DFT results

Compound  Symmetry  Functional  Remark  Excess enthalpy over a mechanical mixture of I4mm BaCuSn3 and I4mm BaCuGe3 [meV atom⁻¹]
SnCuBaGe2  I4mm, No. 107  LAK  doubtful: it includes the strain energy of another functional's geometry  21.48